[r2SCAN molecular dynamics] GaN(0001), with H on three in four of the top Ga atoms, recoil ejection of GaH from the surface, single trajectory, recoil energy 9.915 eV, whole GaH group kicked along the outward surface normal, 3 Ga–N bonds to the surface, group's Ga atom 1.55 Å below the topmost atom, 1.05 nm² cell, 0 K: max atomic displacement (slab atoms, at the time of GaH escape) = 0.53 Å
[r2SCAN molecular dynamics] a-HfO2 dosed with 10.0 HCl per nm², starting from the bare surface, recoil ejection of HCl from the surface, non-covalently held HCl, kicked as one body along the outward normal with 0.4014 eV, Cl depth 1.31 Å from the topmost atom, 1.19 nm² cell, 0 K, one trajectory (remark: may be off, as the trajectory didn't conserve energy well; a learned potential made the glass): max atomic displacement (slab atoms, at the time of HCl escape) = 0.42 Å